{"compound": "niobium segregated at the Ru(0001)∥Ta-terminated WC-type TaN(0001) coincidence interface", "system": "one solute atom per 1.01 nm², matched at 16:13 surface cells, rotated by 13.9°, TaN strained by 2.2% and 2.2%", "method": "RPBE", "remark": "not checked against measurements; an idealized interface, with no sites tried inside the TaN", "segregation energy at the most stable site, relative to a substitutional site in bulk Ru (negative = favorable segregation) [eV]": -0.20}
{"compound": "S-doped Σ13 (31-40)[0001] symmetric tilt grain boundary in hcp Ru", "system": "substituting for Ru 0.6 Å from the boundary plane, one solute atom per 0.83 nm²", "method": "DFT (r2SCAN)", "remark": "this method missed its lab check", "energy change on moving the solute from a substitutional site in bulk Ru to the segregation site [eV]": -2.41}
{"compound": "silver at the coincidence-lattice interface between Ru(0001) and the O-terminated (0001) face of α-quartz SiO2", "system": "substituting on the most compressed Ru site, one solute atom per 0.82 nm², matched at 13:4 surface cells, rotated by 13.9°, SiO2 strained by -0.9% and -0.9%", "method": "DFT (r2SCAN)", "remark": "not checked against measurements; an idealized interface, with no sites tried inside the SiO2", "energy change on moving the solute from a substitutional site in bulk Ru to the segregation site [eV]": -0.41}